Formula  Case  Method  Remark  8th-to-top-layer segregation energy (negative if favourable) [eV]  E_seg, L8 → L4 (negative if favorable) [eV]  Surface segregation energy from layer 8 with the site's H removed to ½ H2 in the gas phase (negative if favorable) [eV]
H-covered Ge(111)  neutral Te atom on Ge's site, 1.25 nm² supercell  RPBE//r2SCAN+rVV10  r2SCAN+rVV10 missed its lab check  0.97  0.07  -1.75